First-principles data

r2SCAN predicts that a Zn atom (bonded to 4 O; 3.66 Å from the defect) at an O vacancy holding one H (charge +1; as H on metal; the missing O was bonded to 3 In and 1 Ga; nearest metals In at 2.2 Å, Ga at 2.3 Å, In at 2.3 Å, In at 2.7 Å and Ga at 3.6 Å) in amorphous InGaZnO4 (remark: not checked against measurements; a learned potential made the glass; without the cell's charged background, about 0.2 eV higher per unit of positive charge; with the core hole its sign may differ) has a Zn 1s XPS binding energy shift (initial-state approximation) referenced to the mean of all Zn sites in the defect-free film of 0.33 eV and a change in the atom's initial-state Zn 1s binding energy on introducing the defect of 0.11 eV.